Simulation summary

Q: What does r2SCAN give for ordered Mg0.5Cd0.5S (P3m1) (+1% biaxial strain in the (10-10) plane)?
A: The volume is 24.3 Å^3/atom.

Q: What does MACE-MPA-0 (machine-learned potential) give for LiIr2NaO6 (lithium iridium sodium oxide) (R3)?
A: The elastic constant C44 is 81.92 GPa, the VRH Poisson's ratio is 0.334, the v_L (polycrystal) is 5.409 km/s, the transverse wave speed c_T in a polycrystalline solid is 2.703 km/s and the Θ_D (elastic) is 410.2 K.

Task: estimate the PBEsol result for LaNi12B6 (lanthanum nickel boride) (R-3m).
Answer: lowest Γ-point phonon frequency excluding acoustic modes (imaginary reported as negative) 109.6 cm^-1

Task: estimate the PET-OMat-S (machine-learned potential) result for PbSn2Zn2Te5 (lead tin zinc telluride) (I4mm).
Answer: volume 30.3 Å^3/atom

Q: What does PBEsol+D3(BJ) give for CsICl6 (R-3) (-4.5% biaxial strain in the (0001) plane)?
A: The onset of the high-absorption region (α ≥ 10/μm) is 2.372 eV, the R(589 nm) is 27.15 %, the real refractive index (589 nm) is 3.176, the imaginary part of the refractive index at 589 nm is 0.006, the real refractive index (193 nm) is 1.316 and the imaginary part of the refractive index at 193 nm is 0.000.

Task: estimate the LAK result for the V-Al compound V8Al (Immm).
Answer: DOS near E_F (about ±0.2 eV) 1.236 states/eV per atom

Q: What does LDA give for ordered Ga0.2Al0.8N (Imm2)?
A: The volume is 10.5 Å^3/atom.

Q: What does PBEsol+DMFT give for Sc3Ag3VTe8 (scandium silver vanadium telluride) (R-3m) (at 3 GPa)?
A: The largest persistent d-electron local moment in the paramagnet is 2.291 μ_B and the largest instantaneous d-electron local moment is 2.677 μ_B.

Task: estimate the LDA result for SrCaZr2O6 (strontium calcium zirconium oxide) (P4/mmm) (remark: doubtful: it includes the strain energy of another functional's geometry).
Answer: E_form -3.67 eV per atom

Q: What does r2SCAN+rVV10 give for MnFeSe2 (manganese iron selenide) (P-4m2)?
A: The net spin moment is 1.02 Bohr magnetons per atom.

Task: estimate the r2SCAN+D3(BJ) result for Zr2PtS4Se2 (Cm).
Answer: D_calc 5.541 g/cm³, average nearest-neighbour interatomic distance 2.511 Å, lattice parameter a 18.27 Å, b 3.684 Å, lattice parameter c 5.913 Å and conventional-cell β 91.52 °

Task: estimate the PBEsol result for the Pt-Cu compound PtCu3 (Pmm2) (remark: doubtful: two programs disagree under PBEsol).
Answer: real refractive index (193 nm) 1.371